First-principles data

orthorhombic Mn$_2$B (Fddd), (013) surface plane by r²SCAN → surface energy 2.61 J/m2
Ag$_3$SbS$_4$ (I$\bar{4}$2m), (110) surface plane by r²SCAN+rVV10 → surface energy 0.46 J/m2